[PBEsol+DMFT] V2OH2F2 [C2/c, No. 15]: calculated E_gap = 0.00 eV
[rev-vdW-DF2] Ba6RhSb2 [P31m, No. 157], neutral Ba vacancy (V_{Ba}) (11-fold site), 27-atom cell, from the pure elements (remark: doubtful: it includes the strain energy of another functional's geometry): ΔE_f = 0.50 eV